Relaxed structures from a DFT study of interstitial O near the interface of SiO2 on 4H-SiC(1-100)

They can include metastable forms and reference structures, such as a clean host or a free molecule. Learned potentials proposed many of the starting structures, and made any amorphous part.

A periodic cell (C80H4O70Si112, charge -2), relaxed in HSE06:
266
Lattice="12.3112 0 0 0 10.0772 0 -0.1149 0.7693 25.09" pbc="T T T"
Si 7.621 5.176 0.216
Si 4.551 5.295 0.189
C 7.764 7.075 0.239
C 4.626 7.204 0.181
H 3.07 10.023 0.211
Si 1.495 5.293 0.337
C 1.505 7.182 0.269
Si 10.749 5.145 0.381
C 10.75 7.037 0.395
Si 6.119 2.626 1.071
Si 3.052 2.773 1.134
C 6.083 4.555 1.069
Si 3.085 7.761 1.149
Si 6.171 7.823 1.097
Si 12.303 2.643 1.185
Si 9.184 2.684 1.248
C -0.002 4.532 1.196
C 9.158 4.536 1.156
C 3.048 4.672 1.2
Si 9.211 7.766 1.216
Si 12.291 7.758 1.202
C 3.047 9.621 1.233
C 12.238 9.635 1.227
C 9.186 9.652 1.187
C 6.146 9.59 1.338
Si 4.639 0.168 2.022
C 1.541 2.082 2.049
C 4.569 2.081 1.995
Si 1.512 0.186 2.058
Si 7.617 0.16 2.067
Si 10.708 0.178 2.102
C 7.64 2.068 2.074
C 10.752 2.075 2.096
Si 6.118 5.192 2.881
Si 9.182 5.204 2.927
C 3.064 7.127 2.943
C 6.156 7.069 2.896
Si 3.06 5.241 2.958
Si 12.291 5.194 2.961
C 9.215 7.1 2.971
C 12.294 7.093 2.965
Si 1.524 2.695 3.822
Si 4.584 2.684 3.777
Si 7.656 2.682 3.818
Si 10.746 2.692 3.844
C 4.59 4.575 3.82
C 7.654 4.571 3.819
C 10.735 4.582 3.833
Si 1.525 7.739 3.832
Si 4.622 7.746 3.792
Si 7.661 7.732 3.818
Si 10.75 7.725 3.844
C 1.503 9.625 3.845
C 1.519 4.586 3.857
C 4.577 9.631 3.853
C 7.694 9.616 3.88
C 10.741 9.612 3.87
Si 3.053 0.168 4.715
Si 6.131 0.165 4.701
Si 9.206 0.167 4.743
Si 12.283 0.173 4.725
C -0.022 2.072 4.724
C 3.052 2.066 4.707
C 6.118 2.063 4.696
C 9.208 2.065 4.73
Si 1.512 5.216 5.62
Si 4.594 5.212 5.581
Si 7.663 5.212 5.583
Si 10.741 5.215 5.6
C 1.516 7.109 5.625
C 4.601 7.107 5.593
C 7.675 7.103 5.608
C 10.751 7.105 5.625
Si 6.128 2.688 6.449
Si -0.031 2.695 6.485
Si 3.049 2.692 6.465
Si 9.212 2.692 6.488
C 3.056 4.583 6.505
C 6.124 4.576 6.473
C 9.209 4.582 6.492
C 12.272 4.585 6.508
Si -0.027 7.732 6.506
Si 3.064 7.731 6.487
Si 6.138 7.732 6.474
Si 9.21 7.733 6.494
C -0.028 9.62 6.511
C 3.042 9.619 6.505
C 6.136 9.618 6.495
C 9.224 9.62 6.526
C 4.592 2.064 7.331
C 1.5 2.068 7.364
C 7.667 2.066 7.357
C 10.754 2.077 7.404
Si 1.507 10.25 7.381
Si 4.593 10.245 7.353
Si 7.675 10.249 7.37
Si 10.755 10.254 7.401
Si 6.125 5.211 8.229
Si 3.056 5.21 8.28
Si 9.211 5.216 8.26
Si 12.263 5.214 8.281
C -0.035 7.107 8.299
C 3.063 7.104 8.283
C 6.147 7.103 8.254
C 9.215 7.109 8.279
Si 1.49 2.685 9.123
Si 4.596 2.692 9.073
Si 7.666 2.695 9.114
C 7.659 4.583 9.099
Si 4.625 7.72 9.143
C 4.599 9.604 9.128
Si 10.754 2.701 9.182
C 1.49 4.576 9.155
C 4.611 4.581 9.171
C 10.729 4.594 9.217
Si 1.515 7.731 9.156
Si 7.678 7.736 9.151
Si 10.733 7.737 9.186
C 1.501 9.618 9.168
C 7.685 9.622 9.152
C 10.762 9.626 9.187
C 3.056 2.034 9.912
C 6.112 2.058 9.956
C 9.198 2.069 10.021
Si 3.063 10.215 10.006
Si 6.132 10.252 9.989
Si 9.22 10.263 10.045
C -0.012 2.086 10.111
Si -0.021 10.258 10.09
Si 7.65 5.223 10.838
Si 1.482 5.223 10.914
C 1.518 7.114 10.938
C 4.669 7.102 10.934
C 7.683 7.122 10.94
Si 4.65 5.208 10.973
Si 10.716 5.245 11.016
C 10.712 7.139 10.998
Si 3.037 2.688 11.603
Si 6.07 2.664 11.702
C 3.034 4.576 11.739
Si 9.21 2.675 11.786
C 6.208 4.537 11.848
C 9.119 4.554 11.782
Si -0.031 7.749 11.811
Si 3.112 7.685 11.771
Si 6.179 7.795 11.83
C 3.078 9.557 11.793
C 6.141 9.669 11.759
C 9.225 9.687 11.839
Si -0.012 2.74 11.918
C -0.047 4.636 11.927
Si 9.175 7.81 11.871
C -0.017 9.613 11.892
C 1.617 2.04 12.649
C 4.516 2.084 12.586
C 7.605 2.112 12.629
Si 4.595 10.271 12.644
C 10.736 2.077 12.711
Si 1.574 10.21 12.687
Si 7.651 10.323 12.664
Si 10.764 10.282 12.795
O 8.692 4.932 13.136
O 3.279 6.914 13.227
O 12.231 7.086 13.312
Si 2.984 5.325 13.438
Si 7.15 4.435 13.506
O 6.39 7.502 13.46
O 8.974 7.56 13.504
Si 0.077 5.491 13.612
H 10.669 2.469 13.734
O 2.122 2.516 13.93
O 7.316 2.825 13.867
Si 3.76 2.772 14.117
H 4.636 9.824 14.051
O 1.561 5.238 14.183
O 1.741 9.707 14.218
O 7.613 9.722 14.18
O 3.994 4.396 14.314
Si 7.662 8.095 14.334
O 10.828 9.833 14.373
O 6.616 5.11 14.835
O 11.391 5.072 14.809
O 4.188 2.091 15.488
Si 1.775 9.002 15.668
O 2.799 7.739 15.759
O 7.666 7.82 15.922
Si 11.192 9.41 15.901
O 0.248 8.532 15.959
O 11.035 3.077 16.447
Si 11.342 4.664 16.375
Si 6.109 5.163 16.366
O 5.082 6.415 16.449
O 9.971 8.652 16.599
O 2.3 10.104 16.74
O 11.512 0.609 16.816
Si 3.999 7.53 16.846
Si 4.199 2.841 16.926
O 5.483 3.792 16.944
O 2.957 3.853 17.124
O 0.456 4.913 17.136
O 10.133 5.425 17.099
O 4.634 9.03 17.085
O 7.441 5.267 17.211
Si 8.519 8.337 17.248
Si 11.699 2.029 17.488
O 0.941 2.414 17.712
Si 3.603 10.15 17.721
O 4.193 1.567 17.921
Si 1.53 3.916 17.862
Si 8.794 5.499 18.016
O 7.803 9.625 17.956
O 3.285 7.111 18.236
O 8.682 7.113 18.328
O 11.043 2.16 18.939
O 8.851 4.321 19.123
O 3.184 9.599 19.178
O 1.779 4.333 19.393
Si 8.016 10.216 19.503
Si 3.347 8.03 19.58
O 9.587 9.779 19.642
O 7.916 1.79 19.695
O 4.814 7.804 20.178
Si 8.489 3.239 20.343
O 11.7 8.191 20.395
O 7.013 9.319 20.442
O 2.076 7.63 20.455
Si 11.246 2.187 20.551
Si 10.664 9.399 20.782
Si 1.188 4.359 20.904
O 11.528 0.672 21.049
O 0.153 3.126 21.03
O 9.858 2.785 21.096
O 0.395 5.77 21.071
Si 0.622 7.376 21.105
Si 6.103 8.123 21.112
O 6.926 6.737 21.282
O 7.836 4.289 21.407
O 6.074 2.165 22.023
O 2.414 4.162 21.963
O 9.686 9.015 21.99
Si 7.805 5.702 22.185
O 9.245 6.482 22.367
O 0.682 7.923 22.602
O 5.488 8.427 22.553
Si 9.372 7.929 23.114
O 2.974 9.036 23.191
Si 6.189 1.646 23.465
Si 2.755 4.514 23.512
O 7.336 5.507 23.732
Si 1.451 8.821 23.691
Si 4.534 9.061 23.685
O 0.763 10.31 23.723
O 7.706 0.951 23.755
O 4.089 5.434 23.772
O 10.497 0.877 23.934
O 1.463 5.421 23.93
O 5.02 10.575 23.85
O 8.009 8.258 23.957
H 10.689 5.501 24.059
O 10.661 8.12 24.081
Si 11.973 1.035 24.601
Si 9.03 1.216 24.593
O 2.855 3.267 24.579
O 6.028 2.812 24.665
O -0.084 2.652 24.8
O 9.113 2.838 24.84

A periodic cell (C80H4O70Si112, charge +2), relaxed in HSE06:
266
Lattice="12.3112 0 0 0 10.0772 0 -0.1149 0.7693 25.09" pbc="T T T"
O 8.646 4.539 0.021
C 7.743 7.089 0.118
C 4.631 7.181 0.143
Si 4.459 5.262 0.172
C 1.504 7.148 0.239
H 3.052 10.013 0.18
Si 1.515 5.259 0.338
C 10.722 6.932 0.319
Si 10.92 5.045 0.354
C 6.018 4.581 1.016
Si 6.132 2.688 1.119
Si 3.054 2.76 1.122
Si 3.07 7.754 1.143
Si 6.132 7.809 1.105
Si 0.04 2.596 1.192
C 9.418 4.408 1.214
C 0.095 4.49 1.236
C 3.041 4.654 1.21
Si -0.001 7.735 1.199
Si 9.211 7.738 1.24
C 3.069 9.614 1.203
C 9.218 9.607 1.197
C 12.261 9.59 1.204
C 6.19 9.665 1.163
Si 9.304 2.572 1.289
Si 4.609 0.204 2.034
C 4.59 2.096 2
Si 10.768 0.125 2.128
Si 1.529 0.164 2.061
Si 7.686 0.18 2.103
C 1.578 2.05 2.053
C 10.829 1.993 2.131
C 7.676 2.08 2.061
Si 6.122 5.213 2.848
Si 9.211 5.187 2.934
C 3.07 7.121 2.921
C 6.164 7.113 2.855
C 12.291 7.067 2.942
Si 0.004 5.168 2.979
Si 3.061 5.232 2.965
C 9.213 7.079 2.954
Si 1.542 2.683 3.833
Si 4.597 2.699 3.797
Si 7.676 2.693 3.828
C 4.612 4.591 3.8
C 7.655 4.583 3.782
C 10.754 4.56 3.828
Si 1.53 7.729 3.837
Si 4.61 7.746 3.8
Si 7.673 7.732 3.833
C 1.52 9.611 3.831
C 4.615 9.631 3.805
Si 10.777 2.669 3.865
C 1.54 4.574 3.867
Si 10.767 7.705 3.863
C 7.687 9.613 3.85
C 10.756 9.581 3.875
Si -0.01 0.162 4.741
Si 3.067 0.172 4.71
Si 6.141 0.18 4.716
Si 9.221 0.165 4.746
C 0.003 2.057 4.73
C 3.075 2.065 4.704
C 6.136 2.07 4.687
C 9.221 2.061 4.72
Si 1.522 5.207 5.633
Si 4.605 5.214 5.583
Si 7.669 5.212 5.581
Si 10.752 5.2 5.609
C 1.521 7.101 5.609
C 4.611 7.111 5.572
C 7.679 7.104 5.591
C 10.757 7.088 5.618
Si -0.016 2.69 6.497
Si 3.061 2.692 6.476
Si 6.14 2.693 6.46
Si 9.221 2.69 6.496
C -0.028 4.578 6.506
C 3.073 4.583 6.497
C 6.135 4.58 6.462
C 9.212 4.579 6.478
Si -0.019 7.725 6.514
Si 3.069 7.73 6.489
Si 6.143 7.736 6.48
Si 9.218 7.729 6.5
C -0.016 9.611 6.504
C 3.061 9.617 6.479
C 6.145 9.621 6.478
C 9.226 9.616 6.506
C 4.606 2.066 7.326
C 1.517 2.065 7.36
C 7.677 2.068 7.351
C 10.763 2.074 7.396
Si 1.52 10.249 7.382
Si 4.602 10.25 7.358
Si 7.683 10.253 7.376
Si 10.762 10.253 7.402
Si 6.132 5.216 8.233
C 6.153 7.107 8.241
Si 3.065 5.213 8.284
Si 9.215 5.218 8.261
Si 12.27 5.214 8.288
C -0.03 7.105 8.29
C 3.07 7.106 8.267
C 9.218 7.109 8.267
Si 1.499 2.688 9.127
Si 4.604 2.697 9.079
Si 7.673 2.7 9.12
C 1.5 4.577 9.147
C 7.665 4.586 9.096
Si 4.629 7.723 9.144
C 4.607 9.606 9.116
C 7.689 9.625 9.141
Si 10.761 2.704 9.183
C 4.621 4.585 9.164
C 10.733 4.594 9.209
Si 1.521 7.733 9.157
Si 7.682 7.74 9.152
Si 10.736 7.738 9.188
C 1.512 9.619 9.152
C 10.765 9.626 9.172
C 3.065 2.037 9.909
C 6.121 2.062 9.956
C 9.205 2.071 10.015
Si 3.07 10.219 10.008
Si 6.136 10.257 9.992
Si 9.224 10.266 10.046
C -0.004 2.087 10.101
Si -0.017 10.26 10.083
Si 7.652 5.233 10.842
Si 1.487 5.229 10.914
C 1.522 7.118 10.928
C 4.671 7.108 10.923
C 7.685 7.128 10.929
Si 4.653 5.215 10.977
Si 10.719 5.251 11.015
C 10.712 7.142 10.988
Si 3.045 2.699 11.604
Si 6.067 2.674 11.705
C 3.04 4.583 11.735
Si 9.217 2.683 11.782
C 6.215 4.542 11.85
C 9.12 4.558 11.789
Si 3.112 7.69 11.772
Si -0.029 7.752 11.808
Si 6.179 7.8 11.827
C 3.083 9.564 11.781
C 6.143 9.674 11.753
C 9.227 9.691 11.829
Si -0.009 2.748 11.91
C -0.041 4.64 11.917
Si 9.175 7.814 11.873
C -0.017 9.617 11.869
C 1.627 2.043 12.649
C 4.521 2.088 12.586
C 7.611 2.117 12.642
Si 4.595 10.275 12.649
C 10.743 2.08 12.704
Si 1.567 10.212 12.676
Si 7.652 10.325 12.669
Si 10.766 10.287 12.788
O 8.696 4.938 13.134
O 3.284 6.919 13.22
O 12.234 7.09 13.302
Si 2.987 5.333 13.444
O 6.384 7.493 13.446
Si 7.154 4.449 13.524
O 8.966 7.561 13.496
Si 0.077 5.497 13.613
H 10.679 2.47 13.729
O 2.124 2.508 13.923
O 7.327 2.829 13.861
Si 3.763 2.777 14.126
H 4.631 9.822 14.052
O 1.56 5.237 14.175
O 1.719 9.69 14.188
O 7.607 9.718 14.175
O 3.997 4.4 14.31
Si 7.651 8.091 14.325
O 10.826 9.84 14.354
O 11.377 5.066 14.785
O 6.614 5.109 14.854
O 4.192 2.098 15.494
Si 1.749 9.011 15.65
O 2.777 7.756 15.741
O 7.635 7.821 15.912
Si 11.176 9.432 15.89
O 0.225 8.549 15.958
Si 11.311 4.691 16.36
Si 6.081 5.179 16.381
O 10.975 3.113 16.468
O 5.051 6.429 16.459
O 9.937 8.691 16.572
O 2.275 10.148 16.683
O 11.477 0.636 16.802
Si 3.958 7.539 16.843
Si 4.176 2.854 16.93
O 5.456 3.811 16.969
O 2.92 3.853 17.111
O 0.424 4.936 17.123
O 10.104 5.489 17.054
O 4.585 9.037 17.125
O 7.404 5.295 17.246
Si 8.49 8.379 17.21
Si 11.649 2.05 17.482
O 0.884 2.437 17.735
Si 3.542 10.179 17.698
Si 1.492 3.933 17.841
O 4.159 1.582 17.934
O 7.763 9.678 17.907
Si 8.783 5.577 17.979
O 3.203 7.116 18.219
O 8.661 7.18 18.316
O 10.971 2.149 18.939
O 8.881 4.428 19.134
O 3.04 9.636 19.141
O 1.74 4.35 19.382
Si 7.958 10.279 19.429
Si 3.223 8.072 19.526
O 9.509 9.829 19.642
O 7.833 1.855 19.688
O 4.69 7.906 20.157
Si 8.484 3.301 20.253
O 11.629 8.195 20.376
O 6.91 9.448 20.399
Si 11.183 2.2 20.54
O 1.997 7.65 20.459
Si 10.602 9.41 20.741
Si 1.129 4.352 20.87
O 0.1 3.119 21.031
O 6.907 6.801 20.957
Si 6.042 8.179 20.961
O 11.428 0.685 21.084
O 9.797 2.836 21.088
O 0.333 5.761 21.079
Si 0.545 7.366 21.073
O 7.624 4.228 21.33
O 2.358 4.132 21.947
O 9.627 8.939 21.946
Si 7.564 5.722 21.966
O 9.024 6.382 22.391
O 5.544 8.362 22.499
O 0.581 7.9 22.599
Si 9.295 7.841 23.02
O 2.959 8.925 23.114
O 6.742 5.742 23.387
Si 2.682 4.482 23.483
Si 1.429 8.77 23.634
Si 4.505 8.921 23.58
O 0.814 10.285 23.714
O 4.987 10.483 23.749
O 3.995 5.437 23.759
O 10.53 0.784 23.915
O 7.677 0.901 23.878
O 1.402 5.378 23.941
H 10.831 5.382 24.041
O 8.01 8.348 23.955
O 10.54 8.018 24.066
Si 6.195 1.119 24.545
Si 12.013 1.004 24.577
Si 9.111 1.155 24.61
O 2.855 3.248 24.572
O 5.99 2.726 24.735
O -0.072 2.615 24.8
O 9.187 2.756 24.867
Si 7.121 6.04 24.928
